Computed values

When Si: the Si(001) surface with 1 B and 3 Ge added, and 1 Si removed, structure d34692 is calculated with our DFT code (PBEsol), the relative energy (starting structure = 0) is -1.78 eV.

We ran our DFT code (r²SCAN) on WSe2:Nb (N_Nb = 10^20.6 cm⁻³, T_growth = 1100 °C, anion share = 0.6) and found that its log₁₀ of the free-hole density nh in cm⁻³ is 20.60, its acceptor binding energy is 0.0823 eV, its base-10 logarithm of the equilibrium solubility in cm⁻³ is 21.08 and its supersaturation in energy terms is -0.328 eV.

When the (100) surface plane of NaCl-type rhodium monohydride is calculated with r2SCAN, the vacuum work function is 4.94 eV.

We ran PBEsol on the Sc-first Y3Si5/Si interface with 1/3 Sn in plane 1 and a doping concentration of 2.5 × 10²⁰ cm⁻³ and found that its work per unit area to separate the interface into two free surfaces is 2.68 J m-2.

When Gd3Sc3IrPd2 (P-62m, hexagonal) is calculated with r2SCAN, the total magnetic moment per atom is 2.68 μB per atom.

When WS2, doped with 10^15.3 cm⁻³ As, grown at 675 °C with anion share 0.6 and 10^−0.5 bar of hydrogen, annealed at 650 °C is calculated with VASP (PBEsol with hybrid band edges) (remark: hydrogen from H2 or its compound with the anion, whichever gives it the lower chemical potential; in holes, at the solubility limit), the log10 of the maximum achievable doping in cm⁻³ is 15.76.

When TiN: the TiN(001) surface with 1 Cl and 2 H added, and 1 N removed, structure 73d6cc is calculated with our DFT code (PBEsol), the relative energy (starting structure = 0) is -2.97 eV.

When HfO2: polar orthorhombic HfO2 with 1 La, 1 O, 1 Y and 2 H added, and 2 Hf removed, in charge state −2, structure f37d0c is calculated with our DFT code (PBEsol), the relative energy (starting structure = 0) is -0.34 eV.

We ran r2SCAN on Th3RuIr2Sn3 (P-62m, hexagonal) and found that its mean atomic volume is 22.6 Å3/atom.

We ran r2SCAN on NaLuO2 (I41/amd, tetragonal) (remark: without LO-TO splitting) and found that its highest-frequency Γ mode without LO–TO splitting is 439 1/cm.

We ran r2SCAN on AlSi38BC38N2 (Pm, monoclinic) and found that its formation energy ΔEcp relative to the most competing phases is 34 meV atom⁻¹.

We ran PBE on the (331) surface plane of CuZnAs (F-43m, cubic) (remark: perhaps lowered by a distortion) and found that its surface energy σ is 0.31 J m-2.

We ran r²SCAN+rVV10 on GaCl2 (Pnna) and found that its electron effective mass m* is 0.95 m_0.

When ordered Rb0.5Li0.5YO2 (R-3m, rhombohedral) is calculated with r2SCAN, the density ρ is 4.76 g cm⁻³ and the cohesive energy is 5.74 eV per atom.

We ran HSE06+D3 on Bi2Br3Cl3 (P3) and found that its theoretical band gap Eg is 4.21 eV.

When Pb2ZnTeO6 (Fm-3m, cubic) is calculated with a fit to the RPA's screening (on r²SCAN's bands), the screening parameter is 1.41 Å⁻¹.